{"formula": "Sc5Ti5Sn6", "sg": "Amm2", "xc": "r²SCAN", "total spin magnetic moment with spin-orbit coupling [μB per formula unit]": 4.99}